Computed values

## S on W's site in free-standing monolayer WS2 (2H) under 4% biaxial tension
dielectric-dependent range-separated hybrid r²SCAN results
remark: a charge is only barely stable
lowest-energy charge state for a mid-gap Fermi level: 0.00 e
highest thermodynamically stable charge state: 1 e
lower limit of the stable charge-state range: -1 e

## F at the Se position paired with a vacancy of Se across the layer in a free-standing 2H-WSe2 monolayer
DFT-HSE06 results
lowest-energy charge state for a mid-gap Fermi level: 0.00 e
highest thermodynamically stable charge state: 1 e
lower limit of the stable charge-state range: -1 e